DFT results

reaction Mo(PhMe)2* → Mo(cyclo[C(CH2)CHCHCHCHCH])(PhMe)* + H* on Mo(110) precovered with 1.1 PhMe per nm², 1.75 nm² cell by rev-vdW-DF2 (remark: this method missed its lab check on clean surfaces' barriers; the barrier may be far too high, as the path may not begin at the reactant's lowest pose; any barrier to entering the layer is left out) => transition-state energy referenced to the vapor-phase reactant -1.30 eV